Relaxed structures from a DFT study of Te on As's site next to interstitial H in AlAs (F-43m)

They can include metastable forms and reference structures, such as a clean host or a free molecule. Learned potentials proposed many of the starting structures, and made any amorphous part.

A periodic cell (Al128As127HTe), relaxed in HSE06:
257
Lattice="-11.3649 11.3649 11.3649 11.3649 -11.3649 11.3649 11.3649 11.3649 -11.3649" pbc="T T T"
As 9.925 9.944 -7.128
Al 5.69 5.671 -5.668
Al 8.496 8.533 -5.7
As 9.902 7.061 -4.355
As 7.09 9.943 -4.26
As 7.093 15.633 -4.26
As 7.109 4.269 -4.236
Te 12.694 9.854 -4.171
Al 14.223 5.656 -2.851
Al 8.496 11.383 -2.851
Al 2.842 5.681 -2.841
Al 8.552 5.711 -2.803
Al 5.661 8.521 -2.838
Al 5.672 14.211 -2.84
Al 10.883 8.042 -2.359
As 9.943 4.221 -1.421
As 15.635 4.248 -1.418
As 4.257 4.255 -1.421
As 1.421 7.104 -1.422
As 7.063 7.103 -1.421
H 9.917 7.076 -1.393
As 12.879 7.062 -1.38
As 4.255 9.951 -1.418
As 9.902 10.038 -1.379
As 7.088 12.795 -1.418
As 4.256 15.63 -1.42
Al 11.364 0.001 0.001
Al 17.039 0.002 -0.003
Al 2.838 2.84 -0.003
Al 8.521 2.827 0.003
Al 14.191 2.851 0.011
Al 5.668 5.68 0.002
Al 11.324 5.714 -0.032
Al 17.043 5.682 0.001
Al 2.841 8.523 0.001
Al 8.553 8.485 -0.03
Al 0 11.362 -0.001
Al 5.69 11.351 0.011
Al 2.843 14.199 -0.003
Al 8.522 14.203 0.001
Al 0 17.046 -0.001
Al 2.842 19.885 -0.006
As 12.784 -1.42 1.421
As 4.263 1.422 1.418
As 9.945 1.416 1.427
As 15.621 1.423 1.419
As 1.421 4.268 1.415
As 7.105 4.264 1.418
As 12.757 4.27 1.412
As 18.465 4.262 1.421
As -1.421 7.104 1.419
As 4.257 7.104 1.427
As 1.42 9.944 1.421
As 7.11 9.918 1.413
As 12.783 9.943 1.432
As 4.263 12.781 1.419
As 1.418 15.617 1.414
As 7.102 15.625 1.421
As 9.943 7.103 1.461
Al 11.365 -2.841 2.84
Al 2.84 0 2.826
Al 8.527 -0.003 2.843
Al 14.203 0.002 2.842
Al 19.872 0.009 2.823
Al 5.686 2.845 2.837
Al 11.37 2.842 2.84
Al 17.039 2.843 2.84
Al -0.006 2.856 2.827
Al 2.838 5.686 2.843
Al 14.191 5.671 2.832
Al -0.001 8.524 2.84
Al 5.682 8.53 2.841
Al -2.839 11.367 2.848
Al 2.842 11.363 2.842
Al 8.512 11.351 2.832
Al -0.002 14.197 2.837
Al 5.683 14.199 2.84
Al -2.843 17.047 2.845
Al 2.849 17.031 2.823
Al 0 19.89 2.828
Al 8.521 5.68 2.856
Al 11.361 8.521 2.862
As 4.28 -1.411 4.242
As 1.43 1.44 4.243
As 1.42 18.449 4.237
As 12.782 -4.26 4.263
As 9.945 -1.423 4.263
As 15.623 -1.42 4.26
As 7.104 1.422 4.26
As 12.783 1.418 4.265
As 18.462 1.423 4.26
As -1.423 4.268 4.258
As 4.263 4.264 4.26
As 9.944 4.255 4.266
As 15.621 4.264 4.26
As -4.26 7.103 4.267
As 1.418 7.105 4.263
As 7.095 7.104 4.266
As 12.791 7.1 4.267
As -1.42 9.942 4.263
As 4.258 9.943 4.265
As 9.941 9.951 4.267
As -4.261 12.788 4.267
As 1.42 12.782 4.261
As 7.104 12.781 4.26
As -1.424 15.613 4.253
As 4.263 15.622 4.26
Al 2.921 -2.916 5.602
Al -0.075 0.081 5.602
Al 11.365 -5.682 5.685
Al 8.528 -2.845 5.681
Al 14.203 -2.842 5.681
Al 5.696 0 5.683
Al 11.366 -0.002 5.684
Al 17.041 0.001 5.681
Al 8.526 2.84 5.685
Al 14.203 2.841 5.681
Al -2.858 2.86 5.674
Al 2.84 2.856 5.683
Al -0.004 5.688 5.681
Al 5.68 5.686 5.685
Al 11.364 5.681 5.681
Al 17.039 5.685 5.68
Al -2.842 8.525 5.685
Al 2.839 8.525 5.684
Al 8.522 8.523 5.681
Al -5.684 11.367 5.684
Al -0.002 11.363 5.681
Al 5.681 11.363 5.681
Al -2.853 14.215 5.697
Al 2.842 14.2 5.681
Al 8.526 14.199 5.68
Al 0.008 17.021 5.665
As 12.785 -7.103 7.104
As 4.286 -4.28 7.103
As 9.944 -4.262 7.105
As 15.62 -4.265 7.097
As 7.11 -1.421 7.103
As 12.785 -1.421 7.104
As -1.44 1.446 7.103
As 4.28 1.44 7.093
As 9.945 1.419 7.105
As 15.623 1.422 7.103
As 1.42 4.27 7.103
As 7.108 4.268 7.102
As 12.784 4.261 7.103
As -7.105 7.104 7.106
As -1.422 7.104 7.105
As 4.259 7.104 7.105
As 9.945 7.104 7.102
As -4.263 9.944 7.104
As 1.419 9.945 7.104
As 7.102 9.944 7.103
As 12.784 9.943 7.103
As -7.107 12.783 7.105
As -1.424 12.78 7.097
As 4.262 12.782 7.103
As 1.418 15.615 7.105
As 7.109 15.617 7.105
Al 11.364 -8.523 8.523
Al 8.524 -5.684 8.523
Al 5.695 -2.84 8.523
Al 11.366 -2.841 8.524
Al 8.528 0.002 8.527
Al 14.203 0.001 8.524
Al 11.365 2.842 8.524
Al 0 2.854 8.523
Al 5.696 2.856 8.529
Al -2.844 5.684 8.523
Al 2.842 5.688 8.527
Al 8.527 5.687 8.524
Al 14.202 5.683 8.522
Al -5.682 8.523 8.523
Al -0.001 8.526 8.524
Al 5.683 8.524 8.524
Al 11.364 8.524 8.522
Al -2.843 11.366 8.524
Al 2.842 11.363 8.524
Al 8.524 11.362 8.523
Al -5.683 14.207 8.518
Al -0.004 14.186 8.527
Al 5.686 14.197 8.525
Al 2.921 0.081 8.598
As 9.944 -7.102 9.944
As 7.103 -4.264 9.946
As 9.944 -1.423 9.945
As 7.108 1.425 9.946
As 12.782 1.42 9.943
As -1.423 4.263 9.946
As 4.265 4.268 9.946
As 9.944 4.263 9.944
As -4.262 7.103 9.944
As 1.418 7.104 9.945
As 7.104 7.104 9.944
As 12.782 7.103 9.944
As -7.106 9.942 9.943
As -1.42 9.946 9.943
As 4.26 9.942 9.943
As 9.943 9.942 9.944
As -4.269 12.781 9.943
As 1.426 12.78 9.947
As 7.105 12.78 9.945
As 4.286 -1.42 9.963
As 1.42 1.446 9.963
Al 8.52 -8.52 11.361
Al 11.364 -5.678 11.361
Al 2.858 -2.832 11.392
Al 8.524 -2.84 11.366
Al 0.008 0.018 11.392
Al 5.7 0.009 11.381
Al 8.527 2.845 11.368
Al 2.849 2.86 11.381
Al -5.68 5.679 11.361
Al 0 5.684 11.366
Al 5.685 5.686 11.368
Al -2.838 8.524 11.361
Al 2.838 8.525 11.365
Al 8.521 8.525 11.364
Al -5.685 11.362 11.361
Al 11.361 11.367 11.359
As 9.942 -9.941 12.78
As 4.27 -4.265 12.8
As 7.109 -1.422 12.795
As -1.424 1.43 12.8
As 4.263 1.423 12.791
As 9.943 1.415 12.783
As 1.418 4.268 12.795
As 7.102 4.262 12.787
As -7.1 7.101 12.78
As -1.421 7.103 12.784
As 4.256 7.103 12.783
As 9.941 7.101 12.784
As -9.945 9.944 12.778
As -4.257 9.946 12.78
As 7.093 9.943 12.779
Al 8.52 -5.679 14.203
Al 5.686 -2.842 14.215
Al 2.842 0.001 14.212
Al -0.002 2.846 14.216
Al 5.683 2.843 14.213
Al -2.838 5.679 14.203
Al 2.843 5.685 14.213
Al -5.669 8.518 14.191
Al 5.672 8.523 14.202
As 4.262 -1.42 15.63
As 1.42 1.422 15.63
As -1.422 4.265 15.632
As 4.263 4.264 15.632
As -4.257 7.101 15.623
As 7.088 7.1 15.618
Al 2.841 -2.842 17.05
Al -0.002 0.001 17.05
Al 2.842 2.841 17.049
Al -5.665 5.667 17.039
As -1.42 1.42 18.471
Al 2.839 -0.002 19.887
As 1.418 1.419 21.308

A periodic cell (Al128As127HTe), relaxed in DD-r2SCAN (12.1% exact exchange):
257
Lattice="-11.335 11.335 11.335 11.335 -11.335 11.335 11.335 11.335 -11.335" pbc="T T T"
As 9.898 9.919 -7.11
Al 5.676 5.657 -5.654
Al 8.475 8.51 -5.685
As 9.876 7.043 -4.343
As 7.09 4.257 -4.225
Te 12.665 9.832 -4.164
As 7.073 9.917 -4.249
As 7.074 15.593 -4.249
Al 14.186 5.641 -2.842
Al 2.834 5.666 -2.833
Al 8.529 5.696 -2.795
Al 5.647 8.498 -2.831
Al 2.831 11.336 -2.833
Al 8.474 11.352 -2.842
Al 5.658 14.173 -2.833
Al 10.859 8.026 -2.357
As 4.245 4.244 -1.418
As 9.917 4.209 -1.416
As 15.594 4.237 -1.414
As 12.845 7.043 -1.375
As 1.418 7.086 -1.418
As 7.042 7.084 -1.416
H 9.9 7.066 -1.397
As 4.245 9.925 -1.414
As 9.876 10.012 -1.375
As 7.07 12.761 -1.414
As 4.245 15.589 -1.416
Al 11.334 0.001 0.001
Al 16.995 0.002 -0.003
Al 2.831 2.832 -0.004
Al 8.498 2.819 0.003
Al 14.154 2.843 0.011
Al 5.652 5.665 0.003
Al 11.295 5.697 -0.029
Al 16.999 5.667 0.001
Al 2.834 8.501 0.001
Al 8.53 8.462 -0.029
Al 0.001 11.332 -0.001
Al 5.676 11.321 0.011
Al 2.836 14.161 -0.003
Al 8.5 14.166 0.001
Al 0.001 17.001 -0.001
As 12.751 -1.417 1.417
As 4.252 1.419 1.415
As 9.918 1.412 1.424
As 15.58 1.419 1.415
As 1.418 4.257 1.411
As 7.086 4.253 1.415
As 12.726 4.258 1.41
As -1.417 7.085 1.416
As 4.245 7.085 1.424
As 1.416 9.918 1.417
As 7.091 9.893 1.41
As 12.75 9.917 1.428
As 4.252 12.747 1.415
As 1.415 15.576 1.41
As 9.917 7.084 1.459
Al 11.335 -2.834 2.833
Al 2.833 0 2.819
Al 8.504 -0.002 2.835
Al 14.166 0.002 2.834
Al 19.819 0.009 2.815
Al -0.006 2.849 2.818
Al 5.671 2.838 2.83
Al 11.34 2.834 2.833
Al 16.995 2.836 2.832
Al 2.831 5.671 2.835
Al 8.498 5.665 2.848
Al 14.154 5.657 2.825
Al -0.001 8.502 2.833
Al 5.667 8.507 2.833
Al -2.831 11.337 2.841
Al 2.835 11.333 2.834
Al 8.49 11.321 2.825
Al -0.002 14.16 2.83
Al 5.669 14.162 2.832
Al -2.835 17.002 2.837
Al 2.842 16.986 2.815
Al 0.001 19.837 2.821
Al 11.332 8.499 2.854
As 4.27 -1.408 4.231
As 15.582 -1.416 4.249
As 1.426 1.437 4.231
As 7.086 1.419 4.249
As 18.413 1.419 4.248
As -1.419 4.256 4.247
As 4.252 4.253 4.249
As 15.58 4.253 4.249
As 1.417 12.749 4.249
As 7.086 12.747 4.249
As -1.42 15.572 4.242
As 4.253 15.58 4.248
As 1.417 18.4 4.225
As 12.749 -4.249 4.252
As 9.919 -1.419 4.252
As 12.75 1.414 4.253
As 9.918 4.244 4.256
As -4.248 7.084 4.256
As 1.414 7.086 4.252
As 7.077 7.085 4.256
As 12.758 7.082 4.256
As -1.416 9.916 4.252
As 4.247 9.917 4.254
As 9.915 9.925 4.256
As -4.249 12.754 4.255
Al 2.917 -2.912 5.584
Al -0.079 0.084 5.584
Al 11.336 -5.667 5.67
Al 8.506 -2.837 5.666
Al 14.166 -2.834 5.667
Al 5.682 0 5.668
Al 11.336 -0.001 5.669
Al 16.996 0.001 5.666
Al 2.833 2.849 5.668
Al 8.504 2.833 5.67
Al 14.166 2.834 5.666
Al -2.851 2.853 5.659
Al -0.004 5.673 5.666
Al 5.666 5.671 5.67
Al 11.334 5.666 5.667
Al 16.995 5.671 5.665
Al -2.834 8.502 5.67
Al 2.832 8.503 5.669
Al 8.5 8.501 5.667
Al -5.668 11.337 5.669
Al -0.001 11.333 5.667
Al 5.667 11.333 5.666
Al -2.845 14.177 5.681
Al 2.834 14.163 5.666
Al 8.504 14.161 5.665
Al 0.008 16.977 5.65
As 12.751 -7.085 7.085
As 4.276 -4.27 7.084
As 9.918 -4.251 7.087
As 15.58 -4.253 7.078
As 7.091 -1.417 7.084
As 12.752 -1.417 7.085
As -1.437 1.443 7.084
As 4.27 1.437 7.075
As 9.919 1.416 7.086
As 15.582 1.418 7.084
As 1.416 4.258 7.084
As 7.09 4.257 7.083
As 12.751 4.25 7.084
As -7.086 7.086 7.087
As -1.418 7.085 7.087
As 4.249 7.086 7.086
As 9.919 7.086 7.083
As -4.252 9.918 7.085
As 1.416 9.918 7.085
As 7.083 9.918 7.084
As -7.088 12.749 7.086
As -1.42 12.746 7.078
As 4.251 12.749 7.084
As 1.415 15.575 7.086
As 7.091 15.576 7.086
Al 11.334 -8.5 8.501
Al 8.502 -5.669 8.5
Al 5.68 -2.832 8.5
Al 11.336 -2.834 8.501
Al 8.506 0.002 8.505
Al 0.001 2.847 8.5
Al 5.683 2.85 8.507
Al 11.335 2.835 8.502
Al -2.836 5.669 8.5
Al 2.835 5.673 8.505
Al 8.505 5.672 8.502
Al 14.165 5.668 8.5
Al -5.667 8.501 8.501
Al -0.001 8.503 8.501
Al 5.668 8.502 8.502
Al 11.334 8.501 8.5
Al -2.835 11.336 8.502
Al 2.834 11.333 8.502
Al 8.501 11.332 8.5
Al -0.003 14.149 8.504
Al -5.668 14.169 8.495
Al 5.671 14.16 8.502
Al 2.917 0.084 8.58
As 9.918 -7.083 9.918
As 7.085 -4.252 9.92
As 4.276 -1.416 9.938
As 9.918 -1.419 9.918
As 1.417 1.443 9.938
As 7.09 1.421 9.92
As 12.749 1.416 9.917
As -1.419 4.252 9.92
As 4.254 4.257 9.92
As 9.918 4.252 9.918
As -4.25 7.085 9.918
As 1.414 7.085 9.919
As 7.085 7.085 9.918
As 12.749 7.084 9.918
As -7.086 9.916 9.917
As -1.416 9.92 9.917
As 4.249 9.916 9.917
As 9.917 9.916 9.918
As -4.258 12.747 9.917
As 1.423 12.747 9.921
As 7.087 12.747 9.919
Al 8.498 -8.497 11.331
Al 11.334 -5.663 11.331
Al 8.502 -2.833 11.336
Al 8.505 2.838 11.338
Al -5.664 5.664 11.331
Al 0.001 5.669 11.336
Al 5.671 5.672 11.338
Al -8.5 8.498 11.33
Al -2.83 8.501 11.331
Al 2.83 8.503 11.334
Al 8.499 8.502 11.334
Al -5.669 11.332 11.331
Al 2.851 -2.825 11.362
Al 0.008 0.018 11.361
Al 5.686 0.009 11.352
Al 2.842 2.853 11.352
As 9.916 -9.914 12.746
As 9.917 1.412 12.749
As -7.081 7.083 12.746
As 4.245 7.084 12.749
As -9.919 9.918 12.745
As -4.245 9.92 12.746
As 7.074 9.917 12.745
As 7.082 -7.084 12.752
As 4.259 -4.253 12.766
As 7.091 -1.418 12.762
As -1.42 1.426 12.766
As 4.253 1.42 12.757
As -4.251 4.249 12.752
As 1.415 4.258 12.762
As 7.084 4.251 12.754
As -1.417 7.085 12.751
As 9.916 7.083 12.751
Al 8.498 -5.663 14.165
Al 5.671 -2.835 14.178
Al 2.835 0.001 14.175
Al -0.001 2.838 14.178
Al 5.669 2.836 14.176
Al -2.83 5.664 14.165
Al 2.835 5.671 14.176
Al -5.652 8.496 14.153
Al 5.658 8.5 14.165
As 4.251 -1.416 15.589
As 1.417 1.418 15.589
As -1.418 4.254 15.591
As 4.252 4.252 15.59
As -4.245 7.083 15.582
As 7.07 7.082 15.577
Al 2.834 -2.834 17.005
Al -0.001 0.001 17.005
Al 2.835 2.834 17.004
Al -5.649 5.651 16.994
As 1.416 -1.418 18.419
As -1.416 1.416 18.422
Al 2.831 -0.002 19.835
As 1.414 1.415 21.252
Al -0.004 0.002 22.665

A periodic cell (Al128As127HTe), relaxed in r2SCAN:
257
Lattice="-11.3574 11.3574 11.3574 11.3574 -11.3574 11.3574 11.3574 11.3574 -11.3574" pbc="T T T"
As 9.917 9.938 -7.125
Al 5.687 5.668 -5.665
Al 8.491 8.527 -5.696
As 9.895 7.056 -4.353
As 7.087 9.936 -4.257
As 7.088 15.624 -4.257
As 7.105 4.266 -4.233
Te 12.687 9.849 -4.17
Al 2.84 5.678 -2.839
Al 8.547 5.708 -2.8
Al 14.214 5.652 -2.848
Al 5.658 8.515 -2.836
Al 2.837 11.358 -2.839
Al 8.491 11.375 -2.848
Al 5.669 14.201 -2.838
Al 10.882 8.043 -2.364
As 9.936 4.217 -1.419
As 15.625 4.245 -1.417
As 4.254 4.252 -1.421
As 1.421 7.1 -1.421
As 7.056 7.098 -1.419
H 9.921 7.081 -1.401
As 12.871 7.056 -1.377
As 4.253 9.944 -1.417
As 9.895 10.032 -1.377
As 7.084 12.786 -1.417
As 4.253 15.62 -1.419
Al 11.357 0.001 0.001
Al 17.028 0.003 -0.003
Al 2.836 2.838 -0.004
Al 8.515 2.825 0.003
Al 14.182 2.848 0.011
Al 5.663 5.676 0.003
Al 11.317 5.709 -0.03
Al 17.033 5.678 0.001
Al 2.84 8.518 0.001
Al 8.547 8.479 -0.029
Al 5.687 11.344 0.011
Al 0.001 11.355 -0.001
Al 2.841 14.19 -0.003
Al 8.517 14.194 0.001
Al 0.001 17.035 -0.001
As 12.776 -1.419 1.42
As 4.26 1.421 1.418
As 9.938 1.415 1.427
As 15.611 1.422 1.418
As 1.421 4.266 1.413
As 7.1 4.261 1.418
As 12.75 4.267 1.412
As -1.42 7.099 1.418
As 4.254 7.099 1.427
As 1.419 9.937 1.42
As 7.105 9.912 1.413
As 12.775 9.936 1.431
As 4.26 12.772 1.418
As 1.418 15.607 1.413
As 9.936 7.098 1.462
Al 11.358 -2.839 2.838
Al 2.838 0 2.825
Al 8.521 -0.002 2.841
Al 14.194 0.002 2.84
Al 19.858 0.009 2.82
Al 5.682 2.843 2.836
Al 11.363 2.84 2.839
Al 17.028 2.841 2.838
Al -0.006 2.855 2.824
Al 2.836 5.683 2.841
Al 14.182 5.668 2.831
Al -0.001 8.519 2.838
Al 5.678 8.524 2.839
Al 8.507 11.344 2.831
Al -2.837 11.36 2.847
Al 2.841 11.356 2.84
Al -0.001 14.188 2.835
Al 5.68 14.19 2.838
Al -2.84 17.036 2.842
Al 2.848 17.02 2.82
Al 0.001 19.877 2.826
Al 8.515 5.676 2.854
Al 11.354 8.515 2.86
As 4.279 -1.41 4.239
As 1.428 1.44 4.239
As -1.423 15.602 4.25
As 1.42 18.436 4.233
As 12.774 -4.257 4.26
As 9.939 -1.422 4.261
As 15.613 -1.419 4.258
As 7.1 1.421 4.257
As 12.775 1.417 4.262
As 18.45 1.422 4.257
As -1.422 4.265 4.255
As 4.26 4.261 4.258
As 9.938 4.252 4.264
As 15.611 4.261 4.257
As -4.256 7.098 4.264
As 1.417 7.1 4.261
As 7.091 7.1 4.264
As 12.783 7.096 4.265
As -1.419 9.935 4.26
As 4.256 9.936 4.262
As 9.935 9.944 4.265
As -4.258 12.779 4.264
As 1.42 12.774 4.258
As 7.1 12.772 4.257
As 4.261 15.611 4.257
Al 2.923 -2.918 5.595
Al -0.079 0.084 5.595
Al 11.358 -5.678 5.682
Al 8.523 -2.843 5.677
Al 14.194 -2.84 5.678
Al 5.693 0 5.679
Al 11.359 -0.002 5.681
Al 17.03 0.001 5.678
Al 8.521 2.838 5.681
Al 14.195 2.839 5.677
Al -2.857 2.859 5.67
Al 2.838 2.854 5.679
Al -0.004 5.684 5.677
Al 5.677 5.683 5.681
Al 11.357 5.678 5.678
Al 17.028 5.682 5.676
Al -2.839 8.519 5.682
Al 2.837 8.52 5.681
Al 8.516 8.518 5.678
Al -5.68 11.359 5.681
Al -0.001 11.356 5.678
Al 5.678 11.356 5.677
Al -2.851 14.205 5.693
Al 2.84 14.191 5.678
Al 8.521 14.19 5.677
Al 0.008 17.01 5.661
As 12.777 -7.099 7.099
As 4.285 -4.279 7.098
As 9.938 -4.259 7.101
As 15.61 -4.262 7.092
As 7.105 -1.419 7.098
As 12.777 -1.42 7.099
As -1.44 1.446 7.098
As 4.279 1.44 7.089
As 9.939 1.418 7.1
As 15.613 1.421 7.098
As 1.419 4.267 7.098
As 7.104 4.266 7.097
As 12.776 4.259 7.098
As -7.1 7.1 7.101
As -1.42 7.099 7.101
As 4.257 7.1 7.101
As 9.939 7.1 7.097
As -4.26 9.938 7.099
As 1.418 9.938 7.099
As 7.097 9.937 7.098
As -7.102 12.774 7.1
As -1.423 12.772 7.092
As 4.26 12.774 7.098
As 1.418 15.606 7.1
As 7.105 15.607 7.1
Al 11.357 -8.517 8.517
Al 8.519 -5.68 8.517
Al 5.691 -2.838 8.517
Al 11.359 -2.839 8.518
Al 8.523 0.002 8.522
Al 11.358 2.84 8.518
Al 0.001 2.853 8.517
Al 5.694 2.855 8.523
Al -2.841 5.68 8.517
Al 2.841 5.684 8.522
Al 8.522 5.683 8.518
Al 14.193 5.679 8.517
Al -5.678 8.518 8.517
Al -0.001 8.52 8.518
Al 5.679 8.519 8.518
Al 11.357 8.518 8.516
Al -2.841 11.358 8.518
Al 2.84 11.356 8.519
Al 8.518 11.355 8.517
Al -5.679 14.197 8.512
Al -0.003 14.177 8.521
Al 5.682 14.188 8.519
Al 2.923 0.084 8.597
As 9.938 -7.097 9.937
As 7.099 -4.261 9.94
As 9.938 -1.422 9.938
As 7.104 1.424 9.94
As 12.774 1.419 9.936
As -1.422 4.26 9.94
As 4.263 4.265 9.94
As 9.938 4.261 9.937
As -4.258 7.099 9.937
As 1.417 7.099 9.938
As 7.099 7.099 9.937
As 12.774 7.098 9.937
As -7.1 9.936 9.936
As -1.419 9.939 9.936
As 4.257 9.935 9.936
As 9.937 9.936 9.937
As -4.266 12.772 9.937
As 1.426 12.772 9.94
As 7.101 12.772 9.938
As 4.285 -1.419 9.958
As 1.42 1.446 9.958
Al 8.514 -8.514 11.353
Al 11.357 -5.674 11.353
Al 2.857 -2.831 11.384
Al 8.519 -2.838 11.359
Al 0.008 0.018 11.384
Al 5.698 0.009 11.374
Al 8.522 2.843 11.361
Al 2.848 2.859 11.374
Al -5.675 5.676 11.353
Al 0.001 5.68 11.359
Al 5.682 5.683 11.361
Al -8.517 8.515 11.352
Al -2.835 8.518 11.353
Al 2.836 8.519 11.357
Al 8.516 8.519 11.356
Al -5.681 11.355 11.354
As 9.935 -9.933 12.771
As 7.096 -7.098 12.777
As 4.268 -4.262 12.792
As 7.105 -1.421 12.787
As -1.423 1.429 12.791
As 4.261 1.422 12.783
As 9.937 1.415 12.774
As -4.259 4.257 12.777
As 1.418 4.266 12.787
As 7.098 4.259 12.779
As -7.095 7.097 12.771
As -1.419 7.099 12.776
As 4.253 7.098 12.774
As 9.935 7.097 12.776
As -9.938 9.938 12.77
As -4.253 9.939 12.771
As 7.088 9.936 12.77
Al 8.514 -5.674 14.193
Al 5.683 -2.84 14.206
Al 2.84 0.001 14.202
Al -0.001 2.844 14.206
Al 5.68 2.841 14.204
Al -2.836 5.676 14.193
Al 2.841 5.682 14.204
Al -5.664 8.513 14.181
Al 5.669 8.517 14.193
As 4.26 -1.419 15.62
As 1.42 1.421 15.619
As -1.421 4.262 15.622
As 4.26 4.261 15.621
As -4.254 7.097 15.612
As 7.084 7.096 15.607
Al 2.84 -2.84 17.038
Al -0.001 0.001 17.038
Al 2.841 2.839 17.038
Al -5.66 5.662 17.027
As 1.418 -1.42 18.456
As -1.419 1.419 18.458
Al 2.837 -0.002 19.874
As 1.417 1.418 21.294
Al -0.004 0.002 22.709
